At the r²SCAN+rVV10 level, Rb2SiCl5F (No. 107) shows an effective mass of conduction electrons within the a–b plane of 0.57 mₑ and an effective mass of electrons along the crystallographic c axis of 0.71 mₑ.